Pd2AuCu2 [C2/m], (001) surface, 12.9 Å film by r2SCAN meta-GGA → work function φ 4.6 eV
tetragonal La2MgP2 [#127], (101) facet, 10.6 Å slab by DFT (PBEsol) → work function φ 3.1 eV
Ti3Ir2Zn3 [P-62m], (10-10) surface, 18.1 Å film by r2SCAN meta-GGA → work function φ 4.1 eV
MgScCu2 [Fm-3m], (110) surface, 4.5 Å film by TM → work function φ 3.7 eV
Li2BaMg2Si2 [R-3m], (10-10) surface, 5.2 Å film by rMS-RPBEl → work function φ 2.6 eV
rhombohedral Y3MgN [#167], (10-10) facet, 5.9 Å slab by BEEF-vdW → work function φ 3.1 eV
tetragonal WTaGe2Si2 [#123], (110) facet, 4.6 Å slab by r2SCAN meta-GGA → work function φ 4.5 eV
tetragonal Al5CoRu4 [#123], (110) facet, 4.2 Å slab by HSE06 hybrid DFT → work function φ 4.7 eV
Sr3Ca4 [I4/mmm], (001) surface, 15.1 Å film by DFT (PBEsol) → work function φ 2.5 eV
Sn2Hf6Ge, (10-10)-oriented slab, about 13 Å thick, orientation given in the ordered crystal's axes, with indium in place of the outermost tin by DFT (PBEsol) → work function φ 4.1 eV
monoclinic WNbHf2C4 [#12], (010) facet, 7.9 Å slab by r²SCAN+SOC → work function φ 3.5 eV
Mg3RhAg2, (101) film, about 9 Å thick (on the ordered crystal's own axes), with Zn for the outermost Ag by DFT (PBEsol) → work function φ 3.7 eV
PtPd3 [I4/mmm], (100) surface, 7.8 Å film by DFT (PBEsol) → work function φ 5.4 eV
tetragonal Ag2RuSc3 [#123], (110) facet, 4.6 Å slab by HSE06 hybrid DFT → work function φ 3.5 eV
Ni3Al [Pmmn], (001) surface, 12.8 Å film by DFT-LDA → work function φ 4.9 eV
monoclinic Cu2PdPt8 [#12], (001) facet, 11.8 Å slab by DFT (PBEsol) → work function φ 5.3 eV
W3MoN4 [Pmn21], (110) surface, 8.1 Å film by r²SCAN+rVV10 → work function φ 3.9 eV
NbRh2Al3 [P4/mmm], (110) surface, 10.4 Å film by r2SCAN meta-GGA → work function φ 4.6 eV
Al2Cr, (001)-oriented slab, ~12 Å thick, outermost Al replaced by Mg by r2SCAN meta-GGA (remark: doubtful) → work function φ 4.2 eV
La6PtZn5 [Cmmm], (010) surface, 7.8 Å film by DFT (PBEsol) → work function φ 3.2 eV
orthorhombic ordered Zr0.4Ti0.6C [#71], (010) facet, 8.9 Å slab by SOGGA → work function φ 4.1 eV
orthorhombic NiRu6Ta5 [#71], (001) facet, 12.8 Å slab by DFT (PBEsol) → work function φ 4.8 eV
ZrNi3Ge2 [P63/mmc], (10-10) surface, 3.4 Å film by r²SCAN+rVV10 → work function φ 4.6 eV
La2SnO [P4/nmm], (100) surface, 9.4 Å film by SOGGA → work function φ 2.6 eV
tetragonal RuSc4Mg3 [#123], (110) facet, 9.1 Å slab by HSE06 hybrid DFT → work function φ 3.5 eV
InScTe2, (10-10)-oriented slab, about 11 Å thick, orientation given in the ordered crystal's axes, with silver in place of the outermost indium by DFT (PBEsol) → work function φ 3.9 eV
tetragonal ZrYN2 [#123], (110) facet, 7.0 Å slab by r2SCAN meta-GGA → work function φ 1.7 eV
orthorhombic Cu3ZrHf [#63], (001) facet, 8.4 Å slab by vdW-DF3-opt2 → work function φ 4.3 eV
CoNi3Cu2, (0001) film, about 12 Å thick, with Pt for the outermost Ni by MGGAC → work function φ 5.4 eV
MnCo2 [Cmcm], (001) surface, 5.8 Å film by DFT (PBEsol) (remark: doubtful) → work function φ 5.2 eV
tetragonal FeMn4Ta5 [#123], (110) facet, 8.6 Å slab by r2SCAN meta-GGA → work function φ 4.8 eV
monoclinic AlZnNi4 [#12], (100) facet, 15.3 Å slab by DFT-LDA → work function φ 4.8 eV